Calculated properties

1. the aqueous equilibrium [Ce(C2H4NO2)(H2O)7]²⁺ + C2H4NO2⁻ ⇌ [Ce(C2H4NO2)2(H2O)5]⁺ + 2 H2O, ligand, in any protonation state: glycinate: PBE0-D3(BJ)/SMD//B3LYP-D4 with 12 explicit outer waters (remark: the same calculation in ωB97M-V/SMD missed its lab check; the method's mean absolute error on like measurements is 2.2 log units) lg K for complex formation at 25 °C 3.8